crystal, symmetry, system, functional, remark, result
"bare Rh(100) following chlorine adsorption, 3.5 × 10¹⁴ cm⁻² Cl added", -, "reaction HCl(g) → Cl(surface) + 1/2 H2(g), 1.15 nm² supercell", rev-vdW-DF2//r2SCAN+rVV10, r2SCAN+rVV10 missed its lab check, mean ΔE_rxn from zero up to this coverage -1.51 eV
"thermal ALD of Ni on Ni(111) cycling Ni(dmap)2 (step 1), O2 (step 2) and NH3 (step 3)", -, "doses: 10 Pa for 2 s then 100 Pa for 10 s then 100 Pa for 10 s, with 5 s purges, dmap: 1-dimethylamino-2-propoxide", a mean-field microkinetic model on rev-vdW-DF2 (worse than guessing on published processes), "this model missed its lab check; may miss an oxide, with no Hubbard U; the model has no sink for the precursor's carbon, so any that stays limits growth; no sign that the precursor is stable; saturation is unsure, as dense layers rebuild the surface; rests on which adsorbates are assumed to crowd each other; the precursor may go on decomposing, so the real window may end far lower; the film may be impure", "highest temperature of the ALD window, scanned from 50 to 400 °C 250 °C"
bixbyite In2O3, Ia-3, "Ir on In's site, charge +2, spin 1, on the In site with 6 O at a mean 2.18 Å, about Ci symmetry, nucleus: In with 6 O at 2.10 to 2.37 Å, 3.37 Å from the atom with the most spin, mean of 2 alike", DD-PBE0 on HSE06 geometries, -, e²Qq/h of ¹¹⁵In -170 MHz; atomic spin population (Voronoi partitioning) 0.009 electrons
β-Si3N4(0001) with surface densities of 6.0 nm⁻² for OH and 6.0 nm⁻² for NH, -, "band of the O-H stretch of hydrogen-bonded OH bonded to Si (one mode per cell) at the reacting site after the step O-H* + SiMe3(NMe2) → O-SiMe3* + HNMe2, 1.5 nm² surface cell", DFT (PBEsol), "not checked against measurements; the product may have lower forms; rough, from few k-points", in-plane infrared intensity Ix + Iy per cell 1600 km/mol
R-3c α-Ga2O3 with 1.56% Al_Ga (Al concentration 6.5×10²⁰ cm⁻³), -, "periodically doped with neutral impurities, r2SCAN cell parameters from before doping, excluding SOC", TASK on r2SCAN geometries, not checked against measurements, cell volume times rms matrix element of the dopant potential between conduction states separated by 0.59 Å⁻¹ and lying 1.04 eV from the band edge 36 eV Å³
"hydroxylated α-cristobalite SiO2(101) (single silanols, 4.9 OH/nm²)", -, "Si atom (in C4H11O2Si; bonded to H and 2 O, and to O of the surface) of the adsorbed product of the step O-Si(OEt)3* → O-SiH(OEt)2* + MeCH=O (earlier: Si(OEt)4 binds at O-H and loses OEt as EtOH), coverage 0.61 × 10¹⁴ cm⁻²", r2SCAN on r2SCAN+rVV10 geometries, the product may have lower forms, Q_Bader of Si (ground state) 3.07 e; Bader charge of Si with the core hole (hole charge included) 3.02 e; Bader electrons gained by the adsorbate upon core-hole creation (overestimates the charge transfer) 0.23
"Al0.75Sc0.25N (wurtzite), Mg content 2.08% and Si content 2.08% of cation sites", -, "no applied stress, one quasirandom Al34Sc12SiMgN48 supercell, single-domain homogeneous reversal by way of the h-BN-type structure", DFT-LDA, the same calculation in r2SCAN+rVV10 missed its lab check; real films switch at far lower fields, "theoretical intrinsic coercivity from the steepest slope of the polarization-reversal path, forward 13.3 MV/cm; Ec,int from the path's maximum slope, backward direction 12.6 MV/cm"
cubic Y2O3, Ia-3, "Al on Y's site next to Ge on Y's site, charge +1, C1 symmetry, atom: the defect's Al, with 5 O as neighbours", r2SCAN meta-GGA, -, on-site IFC along the stiffest principal axis (rest of the lattice fixed) 19.3 eV/Å²; intermediate principal value of the onsite force-constant tensor Φii (all other atoms clamped) 15.7 eV/Å²; self-force constant along the softest principal axis with the rest of the lattice frozen 9.30 eV/Å²
S-doped Σ5 (210)[001] symmetric tilt grain boundary in bcc W, -, areal solute density 1.11 atoms/nm², RPBE, the same calculation in r2SCAN missed its lab check, "segregation energy at the most favorable segregation site, referenced to the lowest-energy bulk W site (negative means segregation is favorable) -3.12 eV"
O vacancy with added 2 F near the interface of SiO2 on Si(001) (model 2), -, 5.2 Å from interface 1 on the amorphous SiO2 side, HISS, one site in one model; not checked against measurements, "energy released on binding 2 free F atoms at constant charge 0 11.67 eV; energy gained on binding 2 isolated fluorine atoms, Fermi level at the VBM of Si 11.67 eV; E_bind (positive = bound) referenced to 2 F atoms in vacuum, EF = (E_VBM + E_CBM)/2 of Si 11.67 eV; dissociation energy into 2 free F atoms, Fermi level at the CBM of Si 11.67 eV"
two-atom system of uncharged Lu and Re in free space, -, "most stable electronic state found, E = 0 for the dissociated atoms", scalar-relativistic LDA, not checked against measurements, interaction energy ΔE_int at 0.9 Å 431.2 eV; interaction energy ΔE_int at 1 Å 252.0 eV
polar orthorhombic HfO2, "Pca21, #29", "Si_Hf–Ti_Hf center, charge -3, spin 3/2, about C1 symmetry, nucleus: Ti with 7 O at 2.19 to 2.40 Å, part of the defect and with the most spin", HSE06 hybrid DFT, "transition-metal guests' couplings missed their lab check; a state with opposed spins is lower; the ground state is unsure; much of the isotropic part may be the PAW potential's error; the electron may be partly the host's own; the orbital term is left out, and may be large", ⁴⁷Ti hyperfine matrix eigenvalue with the smallest absolute value 24.3 MHz; ⁴⁷Ti principal hyperfine coupling constant (intermediate in magnitude) 28.3 MHz; ⁴⁷Ti hyperfine matrix eigenvalue with the largest absolute value 29.9 MHz; core spin-polarisation contribution to the ⁴⁷Ti Fermi contact term 34.3 MHz
clean MgO(100) surface, -, "one impact of a neutral 5 eV H atom, 0° incidence (along the surface normal), flight line 1.09 Å from O and 1.11 Å from Mg in the top plane, slab temperature 0 K, depth = distance below the highest host atom, negative if above", r2SCAN molecular dynamics, "one trajectory, not a mean", nearest-neighbor distance of the projectile at t = 0.3 fs 3.29 angstrom; nearest-neighbor distance of the projectile at t = 2.3 fs 2.71 angstrom; nearest-neighbor distance of the projectile at t = 4.3 fs 2.14 angstrom; nearest-neighbor distance of the projectile at t = 6.3 fs 1.62 angstrom; nearest-neighbor distance of the projectile at t = 8.6 fs 1.17 angstrom; nearest-neighbor distance of the projectile at t = 11.4 fs 0.78 angstrom
zinc-blende GaAs, F-43m, "Ti on Ga's site, charge -1, spin 1, about Td symmetry, nucleus: Ga with 4 As at 2.42 to 2.47 Å, 4.03 Å from the atom with the most spin, mean of 12 alike", PBEsol on HSE06 geometries, the isotropic part lacks core polarization, "⁶⁹Ga isotropic hyperfine coupling 81.4 MHz; b(⁶⁹Ga) (axial hf term, A∥ = a + 2b) 0.86 MHz"
amorphous In-Zn oxide (In:Zn = 1:2), -, "O atom (bonded to 3 In and 1 Zn at 1.99 to 2.47 Å), defect-free, quenched sample 3", r2SCAN with semicore states, such values missed their lab check; a learned potential made the glass, ¹⁷O NMR quadrupolar coupling parameter C_Q 1.03 MHz
clean Cu2O(111) surface, -, "etch step F2(g) → F (on 1 Cu) + F (on 3 Cu), with the surface's Cu-Cu and Cu-Cu formed, and Cu-Cu and Cu-Cu parted (F2 breaking its F-F bond), cell area 1.24 nm²", HSE06-D3(BJ)//r2SCAN+rVV10, "a state is metallic, and so sensitive to the k-mesh; its electronic state is in doubt; the surface is metastable, as it has a lower form", "computed electronic band gap of the product-adsorbed thin slab, with surface states included 0.54 eV"
the gas-phase ion-pair formation e⁻ + Sc(NH2)(OEt)2 → Sc(OEt)2⁺ + NH2⁻ + e⁻, -, -, B2GP-PLYP-D3(BJ)//ωB97X-D3(BJ), not checked against measurements, reaction threshold energy from thermochemistry at 0 K 9.19 eV
zircon-type HfSiO4, -, "F_O–N_O center, lowest-energy structure taken separately for each charge", DD-r2SCAN, the pair may not be bound; not checked against measurements, "ΔV_rel (q = +2, EF = EV) 3.2 Å^3; trace of the relaxation volume tensor for q = +2, EF at the CBM 11.0 Å^3; slope of defect formation energy vs. (001) biaxial tensile strain, charge state +2, Fermi level at VBM -1 meV/%; rate of change of the formation energy with uniaxial-stress tensile strain along [100], q = +2, Fermi energy at the valence band edge, lowest value over orientations -7 meV/%; upper limit over orientations of the formation energy vs. tensile strain slope, uniaxial stress along [100], charge +2, Fermi energy at the valence band edge 6 meV/%"
a (110) superlattice of rock-salt MgO and ZnO, -, "2 and 2 cation planes in turn, stress-free, space group Pmmn, pseudocubic axes a ≤ b", DFT-LDA, not checked against measurements, a 4.191 angstrom; b-axis lattice constant 4.191 angstrom; c-axis lattice constant 4.188 angstrom; volume per formula unit 18.39 Å^3; maximum deviation from 90° of the angles between lattice vectors 0.3 degrees
gaseous PtI, -, name: platinum monoiodide, binary-encounter-Bethe (BEB) theory on G0W0 levels//ωB97X-D3(BJ), not checked against measurements, electron-impact TICS at 10 eV 0.540 Å²; electron-impact TICS at 12 eV 1.97 Å²; electron-impact TICS at 15 eV 4.43 Å²; electron-impact TICS at 20 eV 7.49 Å²; electron-impact TICS at 30 eV 11.0 Å²; electron-impact TICS at 50 eV 13.2 Å²
"wurtzite ZnO, clean (10-10) surface", -, "ordered monolayer of the amine C18H39N (R-NH2 → RNH2*, R = octadecyl)", optB88-vdW on rev-vdW-DF2 geometries, "not checked against measurements; a small difference, which magnifies errors", reaction energy per additional molecule as coverage goes from 2.98 to 3.98 nm⁻² (negative if favourable) -3.3 eV; reaction energy per additional molecule as coverage goes from 3.98 to 4.47 nm⁻² (negative if favourable) -2.7 eV
rhombohedral LaAlO3, -, "Si_Al–H_i center, charge 0, C1 symmetry, local vibrational mode: the 3rd highest of 3", r2SCAN meta-GGA, may depend on the cell's size and k-points, harmonic frequency 1223 cm^-1; harmonic LVM frequency ω after D-for-H substitution at the defect 908 cm^-1; harmonic LVM frequency with one ¹⁶O located 1.73 Å from the defect Si replaced by ¹⁸O 1220 cm^-1
the aqueous equilibrium [Pb(H2PO4)(H2O)4]⁺ + H2PO4⁻ ⇌ [Pb(H2PO4)2(H2O)3] + H2O, -, "ligand, in any protonation state: phosphate", LC-ωPBE-D3(BJ)/SMD//B3LYP-D4 with no outer waters, the same calculation in ωB97M-V/SMD missed its lab check; the method's mean absolute error on like measurements is 10.4 log units, decadic logarithm of the complexation constant at 25 °C 7.6
θ-Al2O3, -, "F_O–H_i center, charge +1, spin 1/2, on the O site with 3 Al at a mean 1.83 Å, about C1 symmetry, nucleus: O with 3 Al at 1.77 to 1.87 Å, 2.28 Å from the atom with the most spin", HSE06 hybrid DFT, this charge is never the stable one, spin-up minus spin-down p occupation in the atom's PAW sphere 0.028 electrons
"Mo(110), with half a layer of O in threefold hollows (2×1), after adsorbing 10.7 Cl per nm²", -, "removal of one surface atom as MoO2Cl2(g), 1.12 nm² cell", r2SCAN+rVV10, "not checked against measurements; a rebuilt layer, which a real surface needn't reach; an upper bound", "ΔE_rem (minimum over sites found, any ligands supplied by the surface) 3.09 eV"
AlCl3 on the Al-terminated (100) surface of NiAl, -, -, detailed balance with unit sticking on r2SCAN+rVV10//rev-vdW-DF2, the same calculation in rev-vdW-DF2 missed its lab check on binding energies, log10 of the desorption rate constant in s⁻¹ at 200 °C -13.8; log10 of the desorption rate constant in s⁻¹ at 300 °C -8.6; log10 of the desorption rate constant in s⁻¹ at 400 °C -5.0
an extra Ni atom in amorphous Ta2O5, -, mean over cells' lowest sites, r2SCAN meta-GGA, not checked against measurements; a learned potential made the glass, triple donor level (3+/2+) above Ev 0.58 eV; double donor level (2+/1+) above Ev 2.74 eV; donor level (1+/0) above Ev 3.12 eV
"thermal ALD of NiSi on Ni/Si-terminated NiSi(111) from Ni(PF3)4, then SiH2I2", -, "doses: 10 Pa for 2 s then 100 Pa for 10 s, with 5 s purges", a mean-field microkinetic model on RPBE//rev-vdW-DF2 (worse than guessing on published processes), "this model missed its lab check; some by-products' volatility is assumed; no growth of NiSi; that may be false, as this functional puts deposition too far uphill; not yet steady", net Ni atom uptake per ALD cycle at 100 °C 0.00 atoms/nm²; net Si atom uptake per ALD cycle at 100 °C 0.00 atoms/nm²
MoP, P-6m2, "B migration by the interstitial mechanism, in the fastest direction, along [001]", r2SCAN+rVV10 + harmonic transition-state theory on rescaled r2SCAN geometries and vibrations, "not checked against measurements; most of the impurity would be trapped at vacancies, so a measured diffusivity would be lower", common logarithm of the diffusion constant in m² s⁻¹ at 100 °C -17.6; common logarithm of the diffusion constant in m² s⁻¹ at 400 °C -12.6; common logarithm of the diffusion constant in m² s⁻¹ at 800 °C -10.2; Arrhenius activation energy Ea of diffusion at 400 °C 0.84 eV; log10 of the diffusion pre-exponential factor D0 (m²/s) at 400 °C -6.3
"hydroxylated hexagonal La2O3(0001), with 10.0 OH per nm²", -, "band of the Mo-O stretch of O bonded to Mo (one mode per cell) at the reacting site after the step O-H* + MoO2Cl2 → O-MoO2Cl* + HCl, 1.2 nm² cell", r2SCAN+rVV10, such values missed their lab check in r2SCAN+rVV10; one of several forms of this termination; the product may have lower forms, harmonic vibrational frequency 982 cm^-1; harmonic wavenumber ν̃ of the deuterated analogue (D instead of H) 981 cm^-1
monoclinic ZrO2, "P21/c, #14", "Ca_Zr–Si_Zr center, charge -1, spin 1/2, about C1 symmetry, nucleus: Zr with 7 O at 2.03 to 2.24 Å, 2.22 Å from the atom with the most spin", DD-PBE0 on HSE06 geometries, this charge is never the stable one; the isotropic part lacks core polarization, ⁹¹Zr anisotropic hyperfine coupling constant b (A∥ = a + 2b) 0.39 MHz
near-interface Ge dangling bond with two Si and one Ge back-bonds at SiO2 on strain-relaxed Si0.5Ge0.5(001), -, "1.4 Å into the Si0.5Ge0.5 from interface 1, total charge 0, reaction: Ge-Cl + H2O → Ge-OH + HCl", r2SCAN+rVV10, "one path at one site in one model; an end point may not be fully relaxed; more than one step, with one saddle converged; not checked against measurements", ΔETS relative to a lone neutral passivated DB and H2O gas 0.67 eV